{"compound": "P diffusion along the Σ11 (113)[1-10] symmetric tilt grain boundary in fcc Rh", "method": "DFT-r2SCAN", "remark": "this method missed its lab check", "migration energy of the P–vacancy pair on Rh sites along [1-10] [eV]": 1.07, "migration energy of the P–vacancy pair on Rh sites along [33-2] [eV]": 1.30, "migration energy of the P interstitial or interstitialcy along [1-10] [eV]": 2.14, "migration energy of the P interstitial or interstitialcy along [33-2] [eV]": 2.68}